| Formula | Symmetry | Functional | Electronic contribution to the dielectric constant from r2SCAN |
|---|---|---|---|
| orthorhombic LiZn3AsSe2 | Imm2, #44 | DFT (r2SCAN) | 7.59 |
| tetragonal Y2O2Te (yttrium oxytelluride) | I4/mmm, #139 | DFT (r2SCAN) | 6.29 |
| monoclinic GaBO2Te | C2, #5 | DFT (r2SCAN) | 5.28 |
| K3TlF4 | Pm-3m | DFT (r2SCAN) | 2.47 |
| RbAg2PS4 | I-42m | DFT (r2SCAN) | 5.43 |
| trigonal CaCd2P2 | P-3m1, #164 | DFT (r2SCAN) | 9.92 |
| Li5Cd2O4 | P2/c | DFT (r2SCAN) | 4.06 |
| monoclinic PbHClF2 | P21/m, #11 | DFT (r2SCAN) | 3.60 |
| monoclinic TlC2O2 | C2/m, #12 | DFT (r2SCAN) | 3.94 |
| RbTlO(CO3) | Pm | DFT (r2SCAN) | 3.96 |
| trigonal LaZrTaO6 | P321, #150 | DFT (r2SCAN) | 4.41 |
| monoclinic NbOCl3·H2O | P21/m, #11 | DFT (r2SCAN) | 3.12 |
| tetragonal Sr2MgMoO6 (strontium magnesium molybdenum oxide) | I4/m, #87 | DFT (r2SCAN) | 4.42 |
| trigonal Sr3ZnTa2O9 (strontium zinc tantalate) | P-3m1, #164 | DFT (r2SCAN) | 4.21 |
| trigonal CaTa2O6 (calcium metatantalate) | P-31m, #162 | DFT (r2SCAN) | 3.97 |
| RaBaSn2O6 | P4/mmm | DFT (r2SCAN) | 4.50 |